DFT results

- Ba2AgO2F (R-3m): HSE06 hybrid DFT theoretical E_g (direct) 4.210 eV, polycrystalline shear modulus in the Voigt-Reuss-Hill approximation 13.50 GPa, Hill Young's modulus E_H 37.05 GPa, elastic tensor component C11 75.01 GPa, elastic tensor component C12 47.62 GPa, elastic tensor component C13 34.63 GPa